HSE06 predicts that ReAg2RbCl8 (P-1) has a calculated band gap of 0.00 eV. r2SCAN gives Co2Sb3Te (Pm) a 450 nm reflectance of 54 %, a 550 nm reflectance of 53 %, a 633 nm reflectance of 51 % and a 650 nm reflectance of 50 %. r2SCAN predicts that hafnium monosilicide (Cmcm) has a bare plasma frequency ωpl of 3.84 eV, a root-mean-square Fermi velocity of 6.67 ×10⁵ m/s, a resistivity–mean free path product (ρλ) of 23.2 ×10⁻¹⁶ Ω m², a minimum plasma frequency of 3.62 eV, a plasma frequency along the direction where it is highest of 4.12 eV and a figure of merit ρλ along the optimal transport axis of 22.1 ×10⁻¹⁶ Ω m². r2SCAN gives CuRu5V4 (P4/mmm) a V 3d electron count per atom (filled states) of 3.8, a barycentre of the filled part of the V 3d band referenced to the Fermi energy of -2.86 eV, a Ru 4d electron count per atom (filled states) of 7.3, a barycentre of the filled part of the Ru 4d band referenced to the Fermi energy of -3.36 eV, a Cu 3d electron count per atom (filled states) of 9.7 and a barycentre of the filled part of the Cu 3d band referenced to the Fermi energy of -2.82 eV. r2SCAN gives ZrTiCSe (P63mc) a volume per atom of 15.0 Å³/atom. GW (G₀W₀@r²SCAN) predicts that Bi2(SeO3)2(SeO4) (C2/c) has a calculated band gap of 5.79 eV. r²SCAN shifted to the HSE06 gap predicts that KIn3Cr2O14H6 (R-3m) has a lowest photon energy with direct absorption coefficient α_dir ≥ 1 μm⁻¹ of 4.09 eV, a calculated absorption threshold measured from the band-gap energy of 0.02 eV, a lowest photon energy with direct absorption coefficient α_dir ≥ 10 μm⁻¹ of 4.37 eV, a direct absorption coefficient at 589 nm of 0.00 per μm and an ideal PCE at 0.5 μm absorber thickness (direct transitions only) of 0.0 %. r2SCAN predicts that Al6Ga3Co2Ba (P6/mmm) has a density of states at the Fermi energy of 0.14 per eV per atom. r²SCAN shifted to the HSE06 gap gives Ag3RbSeS (C2/m) a calculated absorption threshold measured from the band-gap energy of 0.06 eV, a lowest photon energy with direct absorption coefficient α_dir ≥ 10 μm⁻¹ of 2.26 eV, a direct absorption coefficient at 589 nm of 7.8 per μm and an ideal PCE at 0.5 μm absorber thickness (direct transitions only) of 28.1 %. r2SCAN gives LaCoIn2 (Cmcm) a volume per atom of 22.0 Å³/atom. r²SCAN+U predicts that Pu4SrO12 (C2/m) has a Bader partial charge averaged over Sr sites of 1.63 e, a Bader partial charge averaged over Pu sites of 2.68 e and a Bader partial charge averaged over O sites of -1.03 e. r2SCAN predicts that Ga3V5 (I4/mcm) has a bare plasma frequency ωpl of 0.80 eV, a root-mean-square Fermi velocity of 1.36 ×10⁵ m/s, a resistivity–mean free path product (ρλ) of 113 ×10⁻¹⁶ Ω m², a minimum plasma frequency of 0.76 eV, a plasma frequency along the direction where it is highest of 0.86 eV and a figure of merit ρλ along the optimal transport axis of 98.0 ×10⁻¹⁶ Ω m².